| Formula | Space group | Functional | Average volume per atom [A^3/atom] |
|---|---|---|---|
| ZrIrPtAu | Pmmm | DFT-LDA | 16.0 |
| KLi2BP2 | I4/mmm | PET-OMat-S (machine-learned potential) | 20.8 |